Task: estimate the PBE+D3(BJ) result for a neutral vacant Ga site (Va<sub>Ga</sub>) in Al<sub>2</sub>GaPAs<sub>2</sub> [Imm2] (pure-element reservoirs, 30-atom supercell) (remark: doubtful: it includes the strain energy of another functional's geometry).
Answer: formation energy 4.4 eV

Q: What does r2SCAN give for a neutral vacant C site (Va<sub>C</sub>) in Ti<sub>3</sub>CN<sub>2</sub> [I4/mmm] (pure-element reservoirs, 30-atom supercell)?
A: The formation energy is 1.4 eV.

Task: estimate the PET-MAD-S 1.6 (machine-learned potential) result for neutral Si on the Sn site (Si<sub>Sn</sub>) in ordered MgSn<sub>0.5</sub>Si<sub>0.5</sub>N<sub>2</sub> [Ama2] (pure-element reservoirs, 32-atom supercell).
Answer: formation energy -2.6 eV

Task: estimate the PBEsol result for a neutral Ge-on-S antisite in Ge3SSeTe [P3m1] (24-atom cell, from the pure elements).
Answer: formation energy 1.3 eV

Task: estimate the r2SCAN result for a neutral vacant Te site (Va<sub>Te</sub>) in MgTe [P6<sub>4</sub>22] (in the magnesium-rich limit, using a cell of 24 atoms).
Answer: formation energy 2.1 eV

Task: estimate the MACE-MPA-0 (machine-learned potential) result for a neutral B interstitial in ZrTiN2 [R-3m] (32-atom cell, from the pure elements).
Answer: formation energy 3.5 eV

Task: estimate the r²SCAN+D3(BJ)-ATM result for neutral Li in an interstitial position (Li<sub>i</sub>) in Ti<sub>2</sub>SnO<sub>6</sub> [C2] (pure-element reservoirs, 36-atom supercell) (remark: doubtful: it includes the strain energy of another functional's geometry).
Answer: formation energy -1.5 eV

Q: What does PBEsol give for neutral Hg on the Cd site (Hg<sub>Cd</sub>) in ordered Cd<sub>0.25</sub>Hg<sub>0.75</sub>Se<sub>0.25</sub>Te<sub>0.75</sub> [Pmm2] (pure-element reservoirs, 32-atom supercell)?
A: The formation energy is 0.4 eV.

Task: estimate the PET-OMAD-S (machine-learned potential) result for a neutral native Ge interstitial (Ge<sub>i</sub>) in GeSi<sub>2</sub> [P-3m1] (-1.2% biaxial strain in the (0001) plane (cubic {111}), 54-atom supercell, Ge-rich conditions).
Answer: formation energy 3.4 eV

Q: What does SevenNet-l3i5 (machine-learned potential) give for a neutral vacant B site (Va<sub>B</sub>) (site 2 of 2) in BP [P-6m2] (in the phosphorus-rich limit, using a cell of 36 atoms) (remark: doubtful: it includes the strain energy of another functional's geometry)?
A: The formation energy is 2.2 eV.

Q: What does PBE give for a neutral vacant O site (Va<sub>O</sub>) (site 2 of 4) in Ta<sub>2</sub>ScLuO<sub>8</sub> [C2] (pure-element reservoirs, 24-atom supercell)?
A: The formation energy is 5.6 eV.

Task: estimate the LDA result for a neutral vacant C site (Va<sub>C</sub>) in Ti<sub>2</sub>CN [R-3m] (pure-element reservoirs, 28-atom supercell) (remark: doubtful: it includes the strain energy of another functional's geometry).
Answer: formation energy 0.9 eV

Q: What does PBE+D3(BJ) give for neutral H in an interstitial position (H<sub>i</sub>) in ordered GaTe<sub>0.25</sub>Se<sub>0.75</sub> [P3m1] (pure-element reservoirs, 32-atom supercell)?
A: The formation energy is 1.7 eV.

Q: What does PBEsol give for a neutral Sn interstitial in CoSn2 [I4/mcm] (24-atom cell, Sn-rich)?
A: The formation energy is 5.5 eV.

Task: estimate the LDA result for neutral Mo on the Se site (Mo<sub>Se</sub>) (site 1 of 3) in ordered MoSe<sub>1.5</sub>Te<sub>0.5</sub> [P3m1] (pure-element reservoirs, 24-atom supercell) (remark: doubtful: it includes the strain energy of another functional's geometry).
Answer: formation energy 5.4 eV

Q: What does PET-OMAD-S (machine-learned potential) give for a neutral native Ti interstitial (Ti<sub>i</sub>) in Sn<sub>3</sub>TiS<sub>8</sub> [R-3m] (pure-element reservoirs, 24-atom supercell)?
A: The formation energy is -2.3 eV.